{"formula": "Ti(CH3)F3* → TiF3* + CH3* on Al-terminated Al3Ti(110)", "xc": "r²SCAN+rVV10//rev-vdW-DF2", "remark": "this method puts whole depositions too far uphill; may include the slab's own magnetism", "reaction energy (each species adsorbed separately) [eV]": 0.63}
{"formula": "Sn at the Cu(111)/TaN(0001) coincidence interface with Ta-terminated WC-type TaN", "case": "one impurity atom per 0.66 nm², near-coincidence match of 4:3 surface cells, in-plane rotation 30°, misfit accommodated by straining TaN -0.6% and -0.6%", "xc": "RPBE", "remark": "not checked against measurements; an idealized interface, with no sites tried inside the TaN", "segregation energy from a substitutional site in bulk Cu (negative if bound) (most stable site) [eV]": -0.17}
{"formula": "LaRh3B2", "sg": "P6/mmm", "case": "r2SCAN structure", "xc": "r²SCAN + spin-orbit coupling", "mean Fermi velocity [×10⁵ m/s]": 5.73}
{"formula": "clean germanium (001) surface with a 2×1 reconstruction", "case": "reaction C2H4(g) → C2H4* (addition to dangling bonds; one C atom bonds to each site) at the two atoms of one dimer (bare Ge and bare Ge), surface supercell of 2.56 nm²", "xc": "r²SCAN+rVV10", "remark": "not checked against measurements", "adsorption energy before reaction (negative if bound) [eV]": -0.74, "reaction energy (from the separated reactants to the product) [eV]": -1.42}
{"formula": "bixbyite indium oxide", "sg": "Ia-3, No. 206", "case": "interstitial gold (Au_i) diffusion, path: the lowest for long-range travel, charge +3", "xc": "r2SCAN", "remark": "not checked against measurements", "lowest principal value of the saddle's elastic dipole less the ground state's orientation average (positive if it expands the crystal) [eV]": -5.9, "middle principal value of the saddle's elastic dipole less the ground state's orientation average (positive if it expands the crystal) [eV]": 2.5, "highest principal value of the saddle's elastic dipole less the ground state's orientation average (positive if it expands the crystal) [eV]": 5.0}
{"formula": "polar orthorhombic (Pca21) ZrO2 with Lu on 6.25% of the cation sites and Nb on 6.25% of the cation sites", "case": "stress-free, one quasi-random Zr28Lu2Nb2O64 cell, single domain, axis 1 the long one and 3 along the polarization as counted from fluorite", "xc": "PBEsol", "remark": "not checked against measurements", "piezoelectric constant d33 [pm/V]": -2.4, "piezoelectric constant d31 [pm/V]": -3.0, "piezoelectric constant d32 [pm/V]": -3.0, "piezoelectric constant d15 [pm/V]": -3.3, "piezoelectric constant d24 [pm/V]": 10.3, "piezoelectric constant d33,f of a clamped film (along c) [pm/V]": -4.36}
{"formula": "H2O adsorption on Ni-terminated δ-Ni2Si(100), axes ordered b < a < c", "xc": "r²SCAN+rVV10//rev-vdW-DF2", "remark": "the same calculation in rev-vdW-DF2 missed its lab check on binding energies", "harmonic free energy of adsorption at 10 Pa (200 °C) [eV]": 0.25, "harmonic free energy of adsorption at 10 Pa (300 °C) [eV]": 0.45, "harmonic free energy of adsorption at 10 Pa (400 °C) [eV]": 0.65}
{"formula": "Ru", "sg": "P63/mmc", "case": "(10-15) surface, outer planes as cut: Ru/Ru/Ru/Ru at depths of 0.0/0.1/0.8/0.9 Å", "xc": "r²SCAN+rVV10//rev-vdW-DF2", "remark": "not checked against measurements", "surface energy [J/m²]": 3.63}